First-principles data

Y3BiO3 (space group P-1, #2), substitutional S on the O site (site 3 of 3), on 1 of 12 sublattice sites; r²SCAN; unit cell dimension a 3.950 Å; unit-cell parameter b 6.849 Å; unit-cell edge length c 10.71 Å; average distance from the dopant site to its 4 nearest neighbors 2.690 Å; change in cell volume per atom 3.197 %
ordered Zr0.5Ti0.5PdCuIn (space group P-4m2, #115), substitutional Pb on the In site (14-fold site), on 1 of 8 sublattice sites; r²SCAN; unit cell dimension a 4.517 Å; unit-cell edge length c 6.478 Å; average distance from the dopant site to its 14 nearest neighbors 3.032 Å; change in cell volume per atom 0.620 %
Hf3Zr2Ge3 (space group P63/mcm, #193), substitutional Ta on the Zr site, on 1 of 8 sublattice sites; r²SCAN; unit cell dimension a 7.987 Å; unit-cell edge length c 5.544 Å; average distance from the dopant site to its 8 nearest neighbors 2.790 Å; change in cell volume per atom -0.863 %
ordered Ga0.5Al1.5BAs3 (space group P3m1, #156), substitutional Sn on the As site (site 6 of 6), on 1 of 18 sublattice sites; r²SCAN; unit cell dimension a 3.821 Å; unit-cell edge length c 19.03 Å; d_avg (doped site to nearest atom) 2.216 Å; change in cell volume per atom 1.364 %